Computed values

the transition state in the aqueous cleavage of the Ti-N bond of Ti(NH2)3-NHTi(NH2)3 (a cluster model of a nitrogen-rich nitride of Ti) by acid hydrolysis with H3O⁺, 3 further explicit waters, etchant at 1 mol/L, hydrolysis; at this point: Ti-N breaks | ωB97M-V/SMD//B3LYP-D4 | Wiberg bond index (WBI) for the Ti-N bond to the departing group 0.04